Q: What does r2SCAN meta-GGA give for interstitial N in the Σ5 (210)[001] symmetric tilt GB of the L1_2 phase Al₃Sc (lowest-energy site, one solute atom per 1.12 nm²)?
A: The nearest Al neighbour distance from the N solute is 1.93 angstrom, the nearest Sc neighbour distance from the N solute is 2.17 angstrom and the V_Vor(N solute) is 10.9 Å³.

Q: What does r2SCAN meta-GGA give for RuAl (CsCl prototype), Σ3 (112)[1-10] symmetric tilt GB, N interstitial (lowest-energy site, one solute atom per 0.87 nm²) (remark: the host has moments that may be an artifact)?
A: The nearest Al neighbour distance from the N solute is 1.95 angstrom, the nearest Ru neighbour distance from the N solute is 1.99 angstrom, the q_Bader of the N solute is -1.64 e and the V_Vor(N solute) is 8.1 Å³.

Task: estimate the r2SCAN meta-GGA result for interstitial N at the coincidence interface of IrAl(110) with Ta-terminated WC-type TaN(0001) (most stable site, one solute atom per 1.14 nm², matched at 9:16 surface cells, rotated by 5.9°, TaN strained by -0.4% and -4.2%) (remark: an idealized interface, with no sites tried inside the TaN).
Answer: nearest Al neighbour distance from the N solute 1.87 angstrom, nearest Ta neighbour distance from the N solute 2.03 angstrom, nearest Ir neighbour distance from the N solute 2.09 angstrom, q_Bader of the N solute -1.80 e and V_Vor(N solute) 9.3 Å³